Task: estimate the HSE06 at r2SCAN's lattice result for a N–vacancy defect pair (NO–VLa) in A-type La2O3 (defect charge +2, O site with CN = 4, C1 point symmetry).
Answer: ⟨d(N–O)⟩ over 2 O neighbors of the defect N 1.247 Å

Task: estimate the r2SCAN molecular dynamics result for one impact of a neutral 5 eV O atom on bare Ru(0001) (incident along the normal, on a line that passes 0.77 Å from Ru at the top and 1.30 Å from Ru 2.0 Å below the top, slab at 0 K) (remark: not checked against measurements; one trajectory, not a mean).
Answer: final count N_broken of broken slab bonds 0.00

Q: What does DFT (r2SCAN) give for an In atom (bonded to 6 O; 3.32 Å from the defect) at interstitial H (charge -1; as H on metal; nearest metals Zn at 1.7 Å, In at 1.9 Å, Zn at 2.6 Å, In at 3.2 Å and In at 3.3 Å) in amorphous In-Ga-Zn oxide (In:Ga:Zn = 5:1:3) (remark: such values missed their lab check, which had only other elements; a learned potential made the glass; usually not the lowest form at this charge; includes a lasting rearrangement of the glass)?
A: The ¹¹⁵In quadrupolar coupling constant C_Q is -145 MHz and the quadrupolar asymmetry is 0.20.

Q: What does r2SCAN+rVV10 give for the ligand transfer F* + AlCl(CH3)2 → CH3* + AlFCl(CH3), which hands CH3 to a top Hf atom (originally bonded to 6 F; already with 2 CH3 in place of as many F) on HfF4(100) slab (1.52 nm² supercell)?
A: The r(C-Hf) at the TS, bond formed is 2.28 Å, the r(Al-F) at the TS, bond formed is 1.96 Å, the Al-C separation at the saddle point (bond broken in the reaction) is 2.39 Å, the F–Hf distance at the saddle point, shorter of two bonds broken by the reaction is 2.02 Å, the F–Hf distance at the saddle point, longer of two bonds broken by the reaction is 3.22 Å and the minimum possible magnitude of the TS imaginary frequency is 96 1/cm.

Q: What does HISS give for interstitial Al in α-Al2O3 (space group R-3c) (net spin 0 μB at charge +1 and 1 μB at charge 0, in a metastable form at charge +1)?
A: The ΔQ (+1/0) is 3.00 amu^½ Å and the peak atomic displacement for the +1/0 charge-state pair is 0.47 Å.

Task: estimate the hybrid DFT (HSE06) result for F substituting for C (FC) in 3C-SiC (space group F-43m, No. 216) (overall spin moment 1 μB when the defect charge is +2, 0 μB when it is +1).
Answer: (+2/+1) double donor level above the valence band 1.26 eV and (+2/+1) double donor level below the conduction band 0.97 eV

Q: What does r2SCAN on HSE06 geometries give for a vacancy–H defect pair (V_In–H_i) in In1 P1 (charge -1, spin 1/2, about Cs symmetry, nucleus: P with 3 In at 2.56 Å, with the most spin) (remark: the isotropic part lacks core polarization)?
A: The A_iso(³¹P) is 351 MHz and the dipolar ³¹P hyperfine coupling T (A∥ = A_iso + 2T) is 221 MHz.

Q: What does DFT (r2SCAN) give for cubic BN (F-43m) with Ge at 3.12% of the B positions and a dopant density of 2.7 × 10²¹ /cm³ (regularly spaced neutral dopants, constrained to the pristine r2SCAN cell, no SO coupling) (remark: the same calculation in HSE06 missed its lab check)?
A: The computed energy gap change of the dopant-free host with an equal number of excess electrons in a homogeneous neutralizing background is -0.023 eV, the conductivity effective mass of the undoped host with an equal electron concentration in jellium is 0.441 m_0 and the unscreened plasma energy ħω_p of the undoped host at the same electron density in jellium is 2.88 eV.